Calculated properties

r2SCAN gives a selenium interstitial in PtSiTi (space group Pnma, #62) a relaxation volume Ω_rel of an interstitial selenium atom of 28.4 Å³ and a net spin moment change of the simulation cell after inserting one selenium atom of 0.00 Bohr magnetons.
r2SCAN+rVV10 predicts that interstitial Se in Y5SnTe5 (space group C2/m) (remark: with one Te atom pushed out of its site) has a relaxation volume Ω_rel of an interstitial selenium atom of 12.3 Å³.
r2SCAN predicts that interstitial Se in GaSi3C3N (space group Pm) has a relaxation volume Ω_rel of an interstitial selenium atom of 23.2 Å³ and a net spin moment change of the simulation cell after inserting one selenium atom of 0.00 Bohr magnetons.
r2SCAN predicts that interstitial Se in Zr7O8N4 (space group P1) has a relaxation volume Ω_rel of an interstitial selenium atom of 19.4 Å³ and a net spin moment change of the simulation cell after inserting one selenium atom of 0.00 Bohr magnetons.
r2SCAN predicts that a selenium interstitial in N₈Zr₇ (space group P1̄, #2) has a relaxation volume Ω_rel of an interstitial selenium atom of 13.0 Å³ and a net spin moment change of the simulation cell after inserting one selenium atom of 0.00 Bohr magnetons.
r2SCAN predicts that interstitial Se in SrBiO3 (space group P21/c) has a relaxation volume Ω_rel of an interstitial selenium atom of 49.5 Å³ and a net spin moment change of the simulation cell after inserting one selenium atom of 0.00 Bohr magnetons.
r2SCAN gives interstitial Se in La5RhGa2 (space group Pbam) a relaxation volume Ω_rel of an interstitial selenium atom of 25.3 Å³ and a net spin moment change of the simulation cell after inserting one selenium atom of 1.39 Bohr magnetons.
r2SCAN gives a selenium interstitial in CHf₅N₄ (space group R3̄m, #166) (remark: with one C atom pushed out of its site) a relaxation volume Ω_rel of an interstitial selenium atom of 24.4 Å³.
r2SCAN predicts that interstitial Se in FeCo2B (space group Pnma) (remark: with one B atom pushed out of its site) has a relaxation volume Ω_rel of an interstitial selenium atom of 18.7 Å³.
r2SCAN predicts that a selenium interstitial in MoRu₃ (space group P6̄m2, #187) has a relaxation volume Ω_rel of an interstitial selenium atom of 23.8 Å³ and a net spin moment change of the simulation cell after inserting one selenium atom of 0.00 Bohr magnetons.
r2SCAN gives interstitial Se in Sc2O3 (space group R-3c) a relaxation volume Ω_rel of an interstitial selenium atom of 19.9 Å³ and a net spin moment change of the simulation cell after inserting one selenium atom of 0.00 Bohr magnetons.